Calculations on the (100) face of Be2V3Si [Cmcm] with r²SCAN yield a work function of 3.95 eV. Calculations on the (010) face of Sn5In2Zn5N12 [Cm] with r2SCAN+rVV10 yield a work function of 4.90 eV. With r²SCAN, we obtain for the (110) face of ReSiB [I4mm] a work function of 4.55 eV. Calculations on the (212) face of AlCuLu2 [P4/mmm] with GGA-PBEsol yield a work function of 3.39 eV. Calculations on the (100) face of Pt5Y4Ba [Pnma] with r²SCAN yield a work function of 1.76 eV. With r²SCAN, we obtain for the (21-30) face of Ir6W [P63/m] a work function of 5.26 eV. Calculations on the (100) face of Sn3Ba5O [I4/mcm] with r2SCAN+rVV10 yield a work function of 2.35 eV. With r2SCAN+rVV10, we obtain for the (001) surface of Re2Ga3 [I4/mmm] a work function of 3.63 eV. With r²SCAN, we obtain for the (02-21) face of Fe2Cr [P-3m1] a work function of 4.03 eV. With r²SCAN, we obtain for the (10-12) surface of AuReN2 [P63/mmc] a work function of 5.29 eV. Calculations on the (10-10) face of D019 SnNi3 (NM calculation) with r²SCAN yield a work function of 4.50 eV. Calculations on the (10-11) surface of Mo3Te4 [R-3] with r²SCAN yield a work function of 5.07 eV. Calculations on the (114) face of Ga2ZnZr [I4/mmm] with r²SCAN yield a work function of 4.10 eV. Calculations on the (001) face of MgBaSb [P4/nmm] with r²SCAN yield a work function of 2.75 eV. Calculations on the (10-12) face of Mo3Zr2C5 [P63/mmc] with r²SCAN yield a work function of 3.94 eV. Calculations on the (11-23) surface of Zr2BeAl3 [R-3m] with r²SCAN yield a work function of 3.99 eV. With r2SCAN+rVV10, we obtain for the (0001) surface of Zn2InS4 [R-3m] a work function of 7.09 eV. Calculations on the (001) surface of Mo3SiB2 [I-4m2] with r²SCAN yield a work function of 4.20 eV. Calculations on the (001) face of Ga3Hg2La [Cmcm] with r²SCAN yield a work function of 4.06 eV. With LDA, we obtain for the (112) face of Al2TiGe [I-4m2] a work function of 4.38 eV. Calculations on the (100) face of RhEr2Si3 [C2221] with r2SCAN+rVV10 yield a work function of 4.11 eV. With GGA-PBEsol, we obtain for the (10-12) face of ZnNiLa [P-62m] (NM calculation) a work function of 3.10 eV. Calculations on the (012) face of Pt2Ni [Pnma] with r²SCAN yield a work function of 5.17 eV. With r²SCAN, we obtain for the (113) face of NbTa3Si2 [Cmmm] a work function of 4.35 eV.